DFT results

(101) surface of α-cristobalite SiO2 with 4.9 Q³ silanols/nm², band of the O-H stretch of weakly hydrogen-bonded OH bonded to Si (the higher in wavenumber of 2 such; 2 modes per cell) at the reacting site after the step O-MoOCl3* + H → O-MoOCl2* + HCl (earlier: MoOCl4 binds at O-H and loses Cl as HCl), cell area 1.6 nm²; rev-vdW-DF2 (remark: not checked against measurements; the product may have lower forms); integrated IR absorption intensity per cell, polarised along the surface normal 21 km/mol
InGaZnO4 (amorphous, surface OH: 6.9 nm⁻²), band of the bend of OH bonded to In and Zn (the higher in wavenumber of 2 such; one mode per cell) at the reacting site before the step O-H* + AlMe3 → O-AlMe2* + CH4, cell area 1.2 nm²; PBEsol (remark: not checked against measurements; one small patch, and a learned potential made the glass); integrated IR absorption intensity per cell, polarised along the surface normal 0.4 km/mol
Ge(100)-(2×1), with one OH and one H on each dimer, and every OH on the same side of the row, band of the C-C stretch of CH3 bonded to C (mixed with the N-C stretch of CH3 bonded to N; the highest in wavenumber of 3 such; one mode per cell) at the reacting site after the step O-H* + Hf(NEtMe)4 → O-Hf(NEtMe)3* + HNEtMe, 1.3 nm² cell; PBEsol (remark: not checked against measurements; the product may have lower forms); integrated IR absorption intensity per cell, polarised along the surface normal 0.5 km/mol
AlN(10-10) (bare), band of the symmetric N-C stretch of CH3 bonded to N (the higher in wavenumber of 2 such; 3 modes per cell) at the reacting site after the step Hf(NMe2)4 → Hf(NMe2)3* + NMe2*, cell area 0.9 nm²; r²SCAN+rVV10 (remark: not checked against measurements; the product may have lower forms); integrated IR absorption intensity per cell, polarised along the surface normal 39 km/mol
hydroxylated α-Al2O3(0001) with a bridging OH density of 15.3 nm⁻², band of the bend of OH bonded to two Al (the 2nd highest in wavenumber of 4 such; one mode per cell) at the reacting site after the step O-SiMe3* + AlMe3 → O-AlMe2* + SiMe4 (earlier: SiMe3(NMe2) binds at O-H and loses NMe2 as HNMe2), cell area 1.4 nm²; rev-vdW-DF2 (remark: not checked against measurements; the product may have lower forms); integrated IR absorption intensity per cell, polarised along the surface normal 30 km/mol
a-Si3N4 with 4.3 NH2 sites/nm² and 4.3 NH sites/nm², band of the rock of CH3 bonded to Si (the highest in wavenumber of 4 such; 3 modes per cell) at the reacting site after the step N-H* + SiMe3(NMe2) → N-SiMe3* + HNMe2, cell area 1.2 nm²; rev-vdW-DF2 (remark: not checked against measurements; one small patch, and a learned potential made the glass; the product may have lower forms); integrated IR absorption intensity per cell, polarised along the surface normal 69 km/mol
clean 2×1-reconstructed Si(001) surface, band of the Si-Cl stretch of Cl bonded to Si (one mode per cell) at the reacting site after the step SiH3Cl(g) → SiH2Cl* + H* (at the two atoms of one dimer (bare Si and bare Ge)), cell area 2.4 nm²; PBEsol (remark: not checked against measurements; the product may have lower forms); integrated IR absorption intensity per cell, polarised along the surface normal 5.0 km/mol
hydroxyl-terminated hexagonal La2O3(0001) with a surface OH density of 10.0 nm⁻², band of the antisymmetric La-O stretch of O bonded to three La and Mo (mixed with the bend of OH bonded to three La; skeletal bend at Mo bonded to Cl and four O; one mode per cell) at the reacting site after the step O-H* + MoO2Cl2 → O-MoO2Cl* + HCl, cell area 1.2 nm²; PBEsol (remark: not checked against measurements; one of several forms of this termination; the product may have lower forms; less sure, as it couples to atoms that were held); integrated IR absorption intensity per cell, polarised along the surface normal 0.0 km/mol